{"compound": "InAl3As4", "space_group": "P-43m", "system": "C on Al's site, an ordered alloy", "method": "hybrid DFT (HSE06)", "remark": "this method missed its lab check on levels", "emission FWHM at 300 K for hole capture in charge state 0 [eV]": 0.25}
{"compound": "tungsten(VI) oxide", "space_group": "P21/c", "system": "Re_W", "method": "hybrid DFT (HSE06)", "remark": "not converged with the cell's size; a lower state may be missing; a charge may not be stable", "emission FWHM at 300 K for hole capture in charge state 0 [eV]": 0.63}
{"compound": "zinc-blende ZnSe", "space_group": "F-43m", "system": "Pd on Zn's site", "method": "DD-RSH-CAM", "emission FWHM at 300 K for hole capture in charge state -1 [eV]": 0.29}
{"compound": "Zn2SnO4", "space_group": "P4122", "system": "Pt on Sn's site", "method": "DD-RSH-CAM", "remark": "the carriers may be the host's own; a charge may not be stable", "spectral width of the emission at T = 300 K (e⁻ capture, initial q = +1) [eV]": 0.66}
{"compound": "ordered Ga0.25Al0.75P", "space_group": "P-43m", "system": "Ca_Ga, atomically ordered alloy", "method": "DD-RSH-CAM", "remark": "not converged with the cell's size; a lower state may be missing; this method missed its lab check on levels", "spectral width of the emission at T = 300 K (e⁻ capture, initial q = 0) [eV]": 0.29}
{"compound": "YAG (Y3Al5O12)", "space_group": "Ia-3d", "system": "Cu on Al's site, on the 16a site with 6 O neighbours at a mean 1.92 Å", "method": "hybrid DFT (HSE06)", "remark": "this method missed its lab check on levels", "spectral width of the emission at T = 300 K (e⁻ capture, initial q = 0) [eV]": 0.76}
{"compound": "beta-yttrium trifluoride", "system": "Br_F, occupying the 4c position, with site-to-neighbor distances to 3 Y and 8 F averaging 2.63 Å", "method": "hybrid DFT (HSE06)", "remark": "a charge may not be stable", "spectral width of the emission at T = 300 K (e⁻ capture, initial q = +1) [eV]": 0.71}
{"compound": "ordered AlSb0.125As0.875", "space_group": "F-43m", "system": "Ir_Al, ordered alloy, 16e site, 3 As + 1 Sb neighbours at a mean 2.49 Å", "method": "DD-RSH-CAM", "spectral width of the emission at T = 300 K (e⁻ capture, initial q = +1) [eV]": 0.26}
{"compound": "rhombohedral YOF", "space_group": "R-3m", "system": "Ni on Y's site", "method": "hybrid DFT (HSE06)", "remark": "this method missed its lab check on levels", "spectral width of the emission at T = 300 K (e⁻ capture, initial q = 0) [eV]": 0.82}
{"compound": "orthorhombic SBT", "space_group": "Cmc21", "system": "Fe_Ta", "method": "hybrid DFT (HSE06)", "remark": "may be too deep; this method missed its lab check on levels", "spectral width of the emission at T = 300 K (e⁻ capture, initial q = -1) [eV]": 0.84}
{"compound": "boron nitride", "space_group": "F-43m", "system": "Pt_B", "method": "DD-RSH-CAM", "emission FWHM at 300 K for hole capture in charge state -1 [eV]": 0.60}
{"compound": "ordered Mg0.75Cd0.25Te", "space_group": "P-43m", "system": "Cu_Cd, atomically ordered alloy", "method": "DD-RSH-CAM", "remark": "a charge may not be stable; this method missed its lab check on levels", "spectral width of the emission at T = 300 K (e⁻ capture, initial q = 0) [eV]": 0.27}
{"compound": "zinc blende aluminium phosphide", "system": "Au_Al", "method": "hybrid DFT (HSE06)", "spectral width of the emission at T = 300 K (e⁻ capture, initial q = 0) [eV]": 0.28}
{"compound": "ordered ZnSe0.25S0.75", "space_group": "P-43m", "system": "Pb_Zn, atomically ordered alloy", "method": "hybrid DFT (HSE06)", "spectral width of the emission at T = 300 K (e⁻ capture, initial q = +1) [eV]": 0.37}
{"compound": "rutile germania", "space_group": "P42/mnm", "system": "Ca_Ge", "method": "hybrid DFT (HSE06)", "spectral width of the emission at T = 300 K (e⁻ capture, initial q = -1) [eV]": 0.74}
{"compound": "MgZn7Se8", "space_group": "F-43m", "system": "Sn on Mg's site, an ordered alloy", "method": "DD-RSH-CAM", "emission FWHM at 300 K for hole capture in charge state +1 [eV]": 0.41}
{"compound": "ordered Ga0.75Al0.25P", "space_group": "P-43m", "system": "Ti_Ga, atomically ordered alloy", "method": "DD-RSH-CAM", "remark": "this method missed its lab check on levels", "emission FWHM at 300 K for hole capture in charge state -1 [eV]": 0.22}
{"compound": "gamma-indium monoselenide", "system": "Cr_i", "method": "hybrid DFT (HSE06)", "remark": "a lower state may be missing; this method missed its lab check on levels", "spectral width of the emission at T = 300 K (e⁻ capture, initial q = +2) [eV]": 0.22}
{"compound": "α-silicon nitride", "system": "C_Si, Wyckoff position 6c, coordinated by 4 N at an average distance of 1.74 Å", "method": "hybrid DFT (HSE06)", "emission FWHM at 300 K for hole capture in charge state -1 [eV]": 0.78}
{"compound": "HfSiO4", "space_group": "I41/amd", "system": "Pd on Si's site", "method": "hybrid DFT (HSE06)", "emission FWHM at 300 K for hole capture in charge state -2 [eV]": 0.67}